1. Li2SiF6 (P321): HSE06, on the structure from r2SCAN+rVV10, of the electrons alone, at long wavelengths refractive index in HSE06 1.385, birefringence in HSE06 0.007